Simulation summary

formula	space group	case	method	remark	result
LaNiCu2 intermetallic	R3m	(11-20) face, 4.1 Å thin film	LDA	-	workfunction 3.79 eV
Li7TaO6	R3	Mn substituting for Li (site 1 of 3), 1 in 14	HSE06	doubtful: it includes the strain energy of another functional's geometry	substitution energy 3.28 eV
Ag	Fm-3m	Pt at a substitutional site, substituted fraction x = 1/27	PBEsol	-	lattice constant a 4.047 Å; ⟨d⟩ from the doped site to its 12 NNs 2.850 Å; atomic volume change ΔΩ/Ω0 -0.504 %
Pd4CuIn intermetallic	C2/m	(110) face, 10.4 Å thin film	LDA	-	workfunction 4.93 eV
delafossite LaCuO2	R-3m	W dopant on a Cu site, substituted fraction x = 1/8	HSE06	doubtful: the run may have ended in a false, metastable or unconverged electronic or spin state	theoretical largest eigenvalue gap in the neighborhood of the Fermi level 0.948 eV; theoretical ε(lowest unoccupied) − ε(highest occupied) 0.000 eV
Mg5SeS3Te	Cm	-	HSE06	-	density 3.564 g cm⁻³; mean nearest-neighbour (NN) spacing 2.565 Å; lattice constant a 12.03 Å; lattice parameter b 5.438 Å; lattice constant c 8.523 Å; β (conventional cell) 134.8 °
CaGe2P2	R-3m	neutral Ar interstitial, 35-atom cell	r²SCAN+SOC	-	average DOS within approximately ±0.4 eV of the Fermi level 0.116 states/eV per atom
Ta2W2O11 (tantalum tungsten oxide)	R-3m	Hf dopant on a Ta site, substituted fraction x = 1/4	r²SCAN+D3(BJ)	-	lattice constant a 5.680 Å; lattice constant c 25.38 Å; ⟨d⟩ from the doped site to its 6 NNs 2.050 Å; atomic volume change ΔΩ/Ω0 2.077 %